Calculated properties

* Cs2PoO3 (space group P321): r2SCAN with spin–orbit coupling r2SCAN gap with the coupling 3.56 eV
* monoclinic Ba2 F6 Mg1 (space group P2<sub>1</sub>/c, #14): r2SCAN with spin–orbit coupling r2SCAN gap with the coupling 7.80 eV
* orthorhombic Mg1 Rb2 S4 Si1 (space group Fddd, #70): r2SCAN with spin–orbit coupling r2SCAN gap with the coupling 3.59 eV
* monoclinic Ge1 Pt1 S2 Se1 (space group C2/m, #12): r2SCAN with spin–orbit coupling r2SCAN gap with the coupling 1.11 eV